Within PBEsol, Ta2TiSi3C6 [P3m1] is found to have a formation energy of -0.01 eV per atom.
the cesium nickel telluride Cs2NiTe2 [C2/m] was studied in r2SCAN (remark: doubtful: it includes the strain energy of another functional's geometry), where its formation energy equals -0.81 eV per atom.
Within r2SCAN, MnIr3 [Cmcm] is found to have a formation energy of -0.20 eV per atom.
Within PBEsol, Ga7P5As2 [I-4m2] is found to have a formation energy of -0.37 eV per atom.
IrCuNi2Al4 [R-3m] was studied in LDA, where its formation energy equals -0.68 eV per atom.
Within HSE06, Fe7Ni intermetallic [Fm-3m] (remark: not the ground state) is found to have a formation energy of 0.03 eV per atom.
Within LDA, BaPbHgO2Br2 [Cm] (remark: doubtful: it includes the strain energy of another functional's geometry) is found to have a formation energy of -1.71 eV per atom.
Within r2SCAN, C12H10Cl2ZnN2O4 [P-1] (remark: doubtful: it includes the strain energy of another functional's geometry) is found to have a formation energy of -0.46 eV per atom.
the lead zinc sulfide Pb4ZnS5 [R-3m] was studied in SOGGA11 (remark: doubtful: it includes the strain energy of another functional's geometry), where its formation energy equals -0.42 eV per atom.
Within PET-OMat-S (machine-learned potential), CoNi4 [Immm] is found to have a formation energy of 0.00 eV per atom.
Ba2AgCd4Al3 intermetallic [P-4m2] was studied in rev-vdW-DF2 (remark: doubtful: it includes the strain energy of another functional's geometry), where its formation energy equals -0.23 eV per atom.
NbWPtCu [Pmm2] was studied in PBEsol, where its formation energy equals -0.12 eV per atom.
the gallium scandium oxide GaScO3 [R3m] was studied in PBEsol, where its formation energy equals -2.54 eV per atom.
Bi2AsSeCl [I-4m2] was studied in LDA, where its formation energy equals 0.01 eV per atom.
C2H14F4O5SeZr [P-1] was studied in r2SCAN+D3(BJ) (remark: doubtful: it includes the strain energy of another functional's geometry), where its formation energy equals -1.33 eV per atom.
Within MACE-MPA-0 (machine-learned potential), AlBN2 [Pmma] (remark: doubtful: it includes the strain energy of another functional's geometry) is found to have a formation energy of -0.87 eV per atom.